First-principles data

Within PBEsol ΔSCF on r2SCAN+rVV10 geometries, a surface Hf atom (bonded to 7 O, and to F of the adsorbate; 4.4 Å below the adsorbate-free surface's top heavy atom; one of 2 alike) beside reacted XeF2 (split into Xe (with no bond to the surface) and 2 × F (on Hf)) on non-crystalline HfO2 carrying 6.7 OH per nm² of surface (areal coverage of 0.84 per square nanometer) (remark: its lab check passed, but had no case like this; one small patch, and a learned potential made the glass; other products may be lower; less sure for a transition metal in a compound) is found to have a ΔBE(Hf 4f7/2) vs. the substrate peak of 0.04 eV.